triclinic Sc2Nb2F13 (P-1) | r²SCAN (remark: the magnetic order is undecided) | largest atomic moment: 0.77 μB | magnetisation: 0.15 T | lead of parallel spins over the best other order: 0.0 meV per magnetic atom
cubic Mg4Rh6GaP6 (Im-3m) | PBEsol | energy of formation: -0.74 eV/atom
orthorhombic SrPdCu (Imma) | r2SCAN+rVV10 | energy of formation: -0.35 eV/atom
PbSeO4 (C2/c) | an optimally tuned hybrid (PBE-based) | tuned share of exact exchange at short range: 26.9 % | spread of the Wannier function that it's tuned on: 0.93 Å²